With r2SCAN, we obtain for Ca2AsP5 [Cm] a mean bond length at the As site for 2-fold coordination of 2.309 Å and a mean bond length at the P site for 2-fold coordination of 2.223 Å. Calculations on MgSiAsP [I2$_{1}$2$_{1}$2$_{1}$] with PBEsol yield a mean bond length at the As site for 2-fold coordination of 2.346 Å. Calculations on Be$_{3}$La$_{2}$As$_{2}$P$_{2}$ [Amm2] with PBE yield a mean bond length at the As site for 2-fold coordination of 2.204 Å. Calculations on SbAs3Ta4O16 [P2] with PBE yield a mean bond length at the As site for 2-fold coordination of 1.838 Å and a mean bond length at the Sb site for 2-fold coordination of 2.065 Å. Calculations on ordered K$_{2}$NaAlAs$_{0.5}$P$_{1.5}$ [Cm] with PBE yield a mean bond length at the As site for 2-fold coordination of 2.564 Å and a mean bond length at the P site for 2-fold coordination of 2.452 Å.